Simulation summary

La6CoTe2 (space group No. 157), Ba_{La} (13-fold site), site fraction 1/18
functional: r²SCAN
remark: doubtful: the cells may differ in a second way, such as a distortion that only some of them made, so their differences needn't come from the stated change
substitution energy E_sub: 0.4 eV

MgCd2HgTe4 (space group Amm2), Zn substituting for Cd, 1 in 8
functional: GGA-PBEsol
substitution energy E_sub: 0.0 eV

Ba6IrPt2 (space group No. 148), Cu_{Ir}, site fraction 1/4
functional: DFT-LDA
remark: doubtful: it includes the strain energy of another functional's geometry
substitution energy E_sub: 0.3 eV

dimagnesium tricarbide (Mg2C3) (space group No. 14), F_{C} (2-fold site), site fraction 1/18
functional: GGA-PBEsol
substitution energy E_sub: 4.0 eV

LaPdZn (space group No. 157), Hf_{La}, site fraction 1/9
functional: MACE-MPA-0 (machine-learned potential)
substitution energy E_sub: 0.9 eV

PbTl2OsO6 (space group No. 148), Zn_{Tl}, site fraction 1/6
functional: vdW-DF2
substitution energy E_sub: -0.1 eV

TiMnO4 (space group No. 14), P_{O} (next to 1 Mn and 2 Ti), site fraction 1/24
functional: r2SCAN+rVV10
substitution energy E_sub: 3.7 eV

La5Ni2Sb (space group No. 69), Si_{Sb}, site fraction 1/4
functional: HSE
remark: doubtful: it includes the strain energy of another functional's geometry
substitution energy E_sub: 1.3 eV